fluorinated (111)-oriented bixbyite Y2O3 surface with 3.1 μ-F per nm², surface Y atom (bonded to 5 O, and to Cl of the adsorbate; 1.4 Å below the adsorbate-free surface's top heavy atom) beside reacted MoO2Cl2 (split into ClMoO2 (on O and Y) and Cl (on Y)), coverage 0.52 per nm² by PBEsol ΔSCF on r2SCAN+rVV10 geometries (remark: its lab check passed, but had no case like this; other products may be lower; less sure for a transition metal in a compound) → core-level Y 3d5/2 binding-energy shift (relative to the substrate's own line) 0.44 eV
α-cristobalite SiO2(101) surface with 4.9 single silanol groups per nm², Y atom (in C10H10O3Y; bonded to 8 C, and to 2 O of the surface) of the adsorbed product of the step O-Y(C5H5)2* + O3 → O-Y(C5H5)(C5H5O3)* (earlier: YCp3 binds at O-H and loses Cp as CpH), coverage 0.61 per nm² by PBEsol ΔSCF on r2SCAN+rVV10 geometries (remark: not checked against measurements; the product may have lower forms; less sure for a transition metal in a compound) → core-level Y 3d5/2 binding-energy shift (relative to Y bonded to 15 C in gaseous YCp3) -0.21 eV